r²SCAN+rVV10 predicts that one Sc atom on free-standing monolayer 1H-WS2 with two neighbouring empty S columns (at the transition state for passing through) has a distance from the sheet's mid-plane of 0.00 Å, a Bader charge of Sc of 1.36 e, a shortest Sc-W distance of 2.38 Å, a shortest Sc-S distance of 2.65 Å and a deformation energy of the sheet of 2.97 eV.

r²SCAN+rVV10 gives one Y atom on free-standing pristine monolayer 1H-MoS2 (at the transition state for passing through) a distance from the sheet's mid-plane of 0.23 Å, a Bader charge of Y of 1.61 e, a Hirshfeld moment of Y of 0.17 μB, a net spin moment of 1 μB, a shortest Y-S distance of 2.44 Å and a shortest Y-Mo distance of 2.46 Å.

r²SCAN+rVV10 predicts that one Ti atom on free-standing pristine graphene sheet under 6% biaxial tension (at its final position after adsorption) (remark: this method missed its lab check) has a distance from the sheet's mid-plane of 1.69 Å.

r²SCAN+rVV10 gives single Bi atom on unsupported graphene with a six-carbon hole (one ring) functionalized with H, one per rim atom on all 6 rim atoms (at its final position after adsorption) (remark: this method missed its lab check) a distance from the sheet's mid-plane of 2.83 Å.

rev-vdW-DF2 predicts that single Ta adatom on a free-standing pristine 1H-NbS2 monolayer (at its final position after adsorption) (remark: the same calculation in r2SCAN+rVV10 missed its lab check) has a distance from the sheet's mid-plane of 2.22 Å.

r²SCAN+rVV10 predicts that one Pd atom on free-standing intact monolayer h-BN under 6% biaxial tension (transition state for permeation through the layer) has a distance from the sheet's mid-plane of 0.02 Å, a Bader charge of Pd of 0.08 e, a Hirshfeld moment of Pd of 0.00 μB, a net spin moment of 0 μB, a shortest Pd-B distance of 1.98 Å and a shortest Pd-N distance of 2.05 Å.

rev-vdW-DF2 predicts that single Mo adatom on a free-standing pristine 1H-NbS2 monolayer (transition state for permeation through the layer) has a distance from the sheet's mid-plane of 1.06 Å, a Bader charge of Mo of 0.96 e, a Hirshfeld moment of Mo of 0.00 μB, a net spin moment of 0 μB, a shortest Mo-S distance of 2.19 Å and a shortest Mo-Nb distance of 2.79 Å.

r²SCAN+rVV10 gives Ru adatom on a free-standing 1H-MoS2 monolayer with two neighbouring V_S2 column vacancies, top and bottom S missing in each (transition state for permeation through the layer) a distance from the sheet's mid-plane of 0.22 Å, a Bader charge of Ru of -0.34 e, a Hirshfeld moment of Ru of 0.75 μB, a net spin moment of 0 μB, a shortest Ru-Mo distance of 2.29 Å and a deformation energy of the sheet of 2.62 eV.